trigonal Se in P3221, -2% uniaxial strain along [0001] / optB88-vdW / mean electron mass: 0.15 m_e